DFT results

Co2RuTa [P4/mmm, no. 123]
functional: r²SCAN
D(E) averaged from about 0.2 eV below to about 0.2 eV above EF: 0.893 states/eV per atom
mean Fermi speed: 3.490 10⁵ m/s

BiMg2 [P6/mmm, no. 191]
functional: GGA-PBE
D(E) averaged from about 0.2 eV below to about 0.2 eV above EF: 0.518 states/eV per atom
mean Fermi speed: 9.114 10⁵ m/s

MoReS2Te2 [P-6m2, no. 187]
functional: LDA
D(E) averaged from about 0.2 eV below to about 0.2 eV above EF: 0.429 states/eV per atom

Mo2P4TaW [P3m1, no. 156]
functional: GGA-PBEsol
D(E) averaged from about 0.2 eV below to about 0.2 eV above EF: 0.799 states/eV per atom

HfN5Nb2Zr2 [R3m, no. 160], under uniaxial strain of +1% in the [0001] direction
functional: r2SCAN+SOC
D(E) averaged from about 0.2 eV below to about 0.2 eV above EF: 0.337 states/eV per atom

CoFe [P-6m2, no. 187]
functional: WC
remark: doubtful: a missing or small moment may come from starting with too little spin, or none
D(E) averaged from about 0.2 eV below to about 0.2 eV above EF: 1.714 states/eV per atom
mean Fermi speed: 2.585 10⁵ m/s

CrO6W [P4/mmm, no. 123]
functional: revPBE
D(E) averaged from about 0.2 eV below to about 0.2 eV above EF: 0.436 states/eV per atom
modulus of rigidity (Hill average): 112.3 GPa
polycrystalline Young's modulus (Hill): 286.1 GPa
single-crystal elastic constant C11: 524.9 GPa
single-crystal elastic constant C12: 53.97 GPa
single-crystal elastic constant C13: 54.90 GPa

CdNiO4Zn2 [Cm, no. 8]
functional: GGA-PBE
D(E) averaged from about 0.2 eV below to about 0.2 eV above EF: 0.296 states/eV per atom
DOS spin polarization near EF: -95.15 %
maximum spin magnetic moment on a single atom: 1.553 μB

GeNiPtSi [P21/m, no. 11], strained +2.25% in shear between [001] and [010]
functional: r²SCAN
D(E) averaged from about 0.2 eV below to about 0.2 eV above EF: 0.351 states/eV per atom

CN3Nb2V2 [Imm2, no. 44], +3% strain along [001], no Poisson relaxation
functional: GGA-PBE
D(E) averaged from about 0.2 eV below to about 0.2 eV above EF: 0.512 states/eV per atom

bct tin [I4/mmm, no. 139]
functional: LDA
D(E) averaged from about 0.2 eV below to about 0.2 eV above EF: 0.529 states/eV per atom
mean Fermi speed: 15.05 10⁵ m/s
modulus of rigidity (Hill average): 14.60 GPa
polycrystalline Young's modulus (Hill): 40.39 GPa
single-crystal elastic constant C11: 65.13 GPa
single-crystal elastic constant C12: 49.61 GPa
expt.: Sn (tetragonal, I41/amd): shear modulus 18 GPa (298 K); Sn (β, I41/amd): Young's modulus 49.9 GPa (293 K)

rock-salt tantalum carbide
functional: GGA-PBEsol
D(E) averaged from about 0.2 eV below to about 0.2 eV above EF: 0.311 states/eV per atom
mean Fermi speed: 9.659 10⁵ m/s

CaHfO6SrTa [I-4, no. 82]
functional: PW91
D(E) averaged from about 0.2 eV below to about 0.2 eV above EF: 0.243 states/eV per atom

PtSe4Ti [P-3m1, no. 164]
functional: GGA-PBE
D(E) averaged from about 0.2 eV below to about 0.2 eV above EF: 0.280 states/eV per atom

MnO2Zn [Pmc21, no. 26], (001)-plane biaxial strain: -3%, cell clamped out of plane
functional: GGA-PBE
remark: doubtful
D(E) averaged from about 0.2 eV below to about 0.2 eV above EF: 0.065 states/eV per atom
DOS spin polarization near EF: 74.71 %

Cr2OSe [R-3m, no. 166]
functional: PBE+U
D(E) averaged from about 0.2 eV below to about 0.2 eV above EF: 0.365 states/eV per atom
mean Fermi speed: 3.066 10⁵ m/s
DOS spin polarization near EF: 99.99 %
maximum spin magnetic moment on a single atom: 3.859 μB

GeNiPt3Si3 [Pm, no. 6]
functional: PBEsol+SOC
D(E) averaged from about 0.2 eV below to about 0.2 eV above EF: 0.312 states/eV per atom

CoNi3CuAl5 [P4mm]
functional: r²SCAN
D(E) averaged from about 0.2 eV below to about 0.2 eV above EF: 0.330 states/eV per atom
DOS spin polarization near EF: 2.86 %
maximum spin magnetic moment on a single atom: 0.772 μB

SrPbTi2S6 [P4/mmm], at 3 GPa
functional: LDA
D(E) averaged from about 0.2 eV below to about 0.2 eV above EF: 0.296 states/eV per atom

InPd [P3m1, no. 156]
functional: r²SCAN
remark: doubtful
D(E) averaged from about 0.2 eV below to about 0.2 eV above EF: 0.413 states/eV per atom
mean Fermi speed: 6.302 10⁵ m/s

A15 trivanadium silicide [Pm-3n, no. 223]
functional: BLYP
D(E) averaged from about 0.2 eV below to about 0.2 eV above EF: 1.620 states/eV per atom

BiCu3InNi3 [Pm, no. 6], biaxial ε∥ = +0.5%, (001) plane
functional: GGA-PBEsol
D(E) averaged from about 0.2 eV below to about 0.2 eV above EF: 0.529 states/eV per atom
total energy per atom referenced to zero strain: 0.384 meV per atom
mean in-plane stress σ∥ (positive = tensile): 0.965 GPa

Mg2SbTe2 [P63/mmc, no. 194]
functional: LDA
remark: doubtful
D(E) averaged from about 0.2 eV below to about 0.2 eV above EF: 0.902 states/eV per atom

B2 YZn
functional: revPBE
D(E) averaged from about 0.2 eV below to about 0.2 eV above EF: 1.142 states/eV per atom
mean Fermi speed: 2.920 10⁵ m/s

CsCl-type RhIn [Pm-3m]
functional: LDA (VWN)
D(E) averaged from about 0.2 eV below to about 0.2 eV above EF: 0.606 states/eV per atom
mean Fermi speed: 3.888 10⁵ m/s
direction-averaged Drude plasma frequency: 4.804 eV
ρ × λ (directional average): 12.10 10⁻¹⁶ Ω m²

C49 titanium disilicide [Cmcm, no. 63], under uniaxial strain of +2% in the [010] direction
functional: revPBE
D(E) averaged from about 0.2 eV below to about 0.2 eV above EF: 0.270 states/eV per atom

ordered Hf0.5Ti0.5Te2 [P-3m1, no. 164], under uniaxial strain of -1.5% in the [11-20] direction
functional: PBE+D3(BJ)
D(E) averaged from about 0.2 eV below to about 0.2 eV above EF: 0.399 states/eV per atom
total energy per atom referenced to zero strain: 1.445 meV per atom
σ (uniaxial, tension positive): -1.156 GPa

Sr2Hg4CdAl [R-3m], on the lattice of Sr2Hg4CdIn
functional: WC
D(E) averaged from about 0.2 eV below to about 0.2 eV above EF: 0.470 states/eV per atom

ordered Hf0.75Ti0.25N [Cmmm, no. 65], biaxial ε∥ = -2%, (100) plane
functional: r²SCAN
D(E) averaged from about 0.2 eV below to about 0.2 eV above EF: 0.337 states/eV per atom
total energy per atom referenced to zero strain: 16.69 meV per atom
mean in-plane stress σ∥ (positive = tensile): -12.12 GPa

ReSb4 [P-1, no. 2], biaxial ε∥ = +0.5%, (100) plane
functional: GGA-PBE
D(E) averaged from about 0.2 eV below to about 0.2 eV above EF: 0.344 states/eV per atom

HfPdSe4 [P2/m, no. 10], (100)-plane biaxial strain: +3%, cell clamped out of plane
functional: rev-vdW-DF2
remark: doubtful
D(E) averaged from about 0.2 eV below to about 0.2 eV above EF: 0.253 states/eV per atom

delta-hafnium nitride
functional: GGA-PBE
D(E) averaged from about 0.2 eV below to about 0.2 eV above EF: 0.299 states/eV per atom
mean Fermi speed: 11.04 10⁵ m/s